FeGa2Mn (P4/mmm, #123)
functional: r²SCAN
magnetization M: 0.18 Bohr magnetons per atom

Ti2NbAl2 (Pnma)
functional: r²SCAN
magnetization M: 0.00 Bohr magnetons per atom

ScMg2Si2 (P4/mbm)
functional: r²SCAN
magnetization M: 0.00 Bohr magnetons per atom

sillimanite (Al2O5Si) (Pnma, #62)
functional: SCAN
magnetization M: 0.00 Bohr magnetons per atom

Ba2Se5V2 (P-1, #2)
functional: r²SCAN
remark: the magnetic order is undecided
magnetization M: 0.33 Bohr magnetons per atom

Hf3InN (Cmcm, #63)
functional: r²SCAN
magnetization M: 0.00 Bohr magnetons per atom

MoMnRu6 (P-6m2)
functional: r²SCAN
magnetization M: 0.16 Bohr magnetons per atom

BSc9 (R-3m, #166)
functional: r²SCAN
remark: the magnetic order is undecided
magnetization M: 0.00 Bohr magnetons per atom

BaCo2NbN3 (I4/mmm)
functional: r²SCAN
remark: the magnetic order is undecided
magnetization M: 0.49 Bohr magnetons per atom

Ba2As (I41/amd)
functional: r²SCAN
remark: the magnetic order is undecided
magnetization M: 0.28 Bohr magnetons per atom

SrAgNbO4 (Cccm)
functional: r²SCAN
magnetization M: 0.00 Bohr magnetons per atom

GeMnO4 (I4_1md, #109)
functional: r2SCAN+U
magnetization M: 0.00 Bohr magnetons per atom

AcLi2O6V2 (P4/mmm, #123)
functional: r²SCAN
magnetization M: 0.00 Bohr magnetons per atom

La2Sn2Te (I4/mmm, #139)
functional: r²SCAN
magnetization M: 0.00 Bohr magnetons per atom

CuFeKrNiS4 (C2/m, #12)
functional: r2SCAN+rVV10
magnetization M: 0.00 Bohr magnetons per atom

Ca3Co4LaN4 (P-42m, #111)
functional: r²SCAN
magnetization M: 0.00 Bohr magnetons per atom

CdS4Y2 (I-4m2, #119)
functional: r²SCAN
magnetization M: 0.00 Bohr magnetons per atom

GaO2Sr3 (Cmcm, #63)
functional: r²SCAN
magnetization M: 0.00 Bohr magnetons per atom

CoVWN4 (Ima2)
functional: r²SCAN
magnetization M: 0.02 Bohr magnetons per atom

F6Ni6O6Te (R-3, #148)
functional: r²SCAN
magnetization M: 0.00 Bohr magnetons per atom

Bi4CaCd2Mg3 (P2/m, #10)
functional: r2SCAN+rVV10
magnetization M: 0.00 Bohr magnetons per atom

Co2IrO4 (Pnnm, #58)
functional: r2SCAN+U
magnetization M: 0.00 Bohr magnetons per atom

manganese(II) metasilicate (C2/c, #15)
functional: r2SCAN+U
magnetization M: 0.00 Bohr magnetons per atom

Y2MgO4 (C2/m)
functional: r²SCAN
magnetization M: 0.00 Bohr magnetons per atom